Simulation summary

[r²SCAN] ZnBeSe2 [Pmn21]: shortest Be–Se bond length = 2.22 angstrom, shortest Zn–Se bond length = 2.42 angstrom
[r²SCAN] Mg4Y3Ca [#123]: shortest Y–Mg bond length = 3.31 angstrom, shortest Ca–Mg bond length = 3.36 angstrom
[r²SCAN] SnAgCa2 [#225]: shortest Ca–Ag bond length = 3.25 angstrom, shortest Ca–Sn bond length = 3.25 angstrom
[r²SCAN] AlZnCuCa [#160]: shortest Cu–Al bond length = 2.46 angstrom, shortest Zn–Al bond length = 2.56 angstrom, shortest Ca–Cu bond length = 2.92 angstrom
[r²SCAN] InZn3Sr2 [#8]: Zn–Zn nearest-neighbor distance = 2.71 angstrom, shortest Zn–In bond length = 2.79 angstrom, shortest Sr–Zn bond length = 3.26 angstrom
[r²SCAN] YScPdZn [P4mm]: shortest Sc–Pd bond length = 2.83 angstrom, shortest Sc–Zn bond length = 2.87 angstrom, shortest Y–Pd bond length = 3.07 angstrom
[r²SCAN] AlZnCu6 [#187]: Cu–Cu nearest-neighbor distance = 2.54 angstrom, shortest Cu–Al bond length = 2.57 angstrom, shortest Cu–Zn bond length = 2.57 angstrom
[r²SCAN] In3FeY3Ge2 [#189]: shortest Fe–In bond length = 2.75 angstrom, shortest In–Ge bond length = 2.85 angstrom, shortest Y–Fe bond length = 2.98 angstrom
[r²SCAN] Al3Pd2Ca2 [#12]: shortest Pd–Al bond length = 2.56 angstrom, shortest Ca–Pd bond length = 2.92 angstrom
[r²SCAN] Zn3Ni12Cr [#123]: shortest Cr–Ni bond length = 2.48 angstrom, Ni–Ni nearest-neighbor distance = 2.48 angstrom, shortest Ni–Zn bond length = 2.49 angstrom
[r2SCAN+rVV10] AlNaBr4 [#62]: shortest Al–Br bond length = 2.29 angstrom, shortest Na–Br bond length = 2.92 angstrom
[r²SCAN] SnPtRuMg [#47]: shortest Mg–Pt bond length = 2.73 angstrom, shortest Ru–Sn bond length = 2.73 angstrom
[r²SCAN] Fe4Al3Ge [P4/mmm]: shortest Fe–Ge bond length = 2.47 angstrom, shortest Fe–Al bond length = 2.53 angstrom
[r²SCAN] Pt2MgBa2 [#72]: shortest Mg–Pt bond length = 2.69 angstrom, shortest Ba–Pt bond length = 3.09 angstrom
[r2SCAN+U] FeV6Sb3O24 [R3]: shortest V–O bond length = 1.64 angstrom, shortest Sb–O bond length = 1.96 angstrom, shortest Fe–O bond length = 1.98 angstrom
[r²SCAN] ThLa2SrN4 [#42]: shortest Th–N bond length = 2.41 angstrom, shortest La–N bond length = 2.55 angstrom, shortest Sr–N bond length = 2.61 angstrom
[r²SCAN] LaMgNi [Pmma]: Ni–Ni nearest-neighbor distance = 2.60 angstrom, shortest Mg–Ni bond length = 2.63 angstrom, shortest La–Ni bond length = 2.94 angstrom
[r²SCAN] Pa2Co6C [Fm-3m]: shortest Co–C bond length = 1.92 angstrom, shortest Pa–Co bond length = 2.71 angstrom
[r²SCAN] InAg2Ba3 [#123]: shortest Ba–Ag bond length = 3.54 angstrom, shortest Ba–In bond length = 3.64 angstrom
[r²SCAN] ordered Mg1.5Zn0.5Au [#65]: shortest Mg–Au bond length = 2.77 angstrom, shortest Mg–Zn bond length = 2.83 angstrom
[r²SCAN] AmCu3SrRaO7 [#25]: shortest Cu–O bond length = 1.84 angstrom, shortest Am–O bond length = 2.39 angstrom, shortest Sr–O bond length = 2.68 angstrom, shortest Ra–O bond length = 2.75 angstrom
[r2SCAN+rVV10] C12H14Br2I4N2Pb [#14]: shortest N–H bond length = 1.03 angstrom, shortest H–C bond length = 1.08 angstrom, C–C nearest-neighbor distance = 1.38 angstrom, shortest C–Br bond length = 1.90 angstrom, shortest H–I bond length = 2.55 angstrom, shortest Pb–I bond length = 3.19 angstrom
[r2SCAN+rVV10] Ba3Ta2Se9 [P21/c]: shortest Ta–Se bond length = 2.39 angstrom, Se–Se nearest-neighbor distance = 2.55 angstrom, shortest Ba–Se bond length = 3.30 angstrom
[r²SCAN] Mo4Li2O13 [#2]: shortest Mo–O bond length = 1.68 angstrom, shortest Li–O bond length = 1.92 angstrom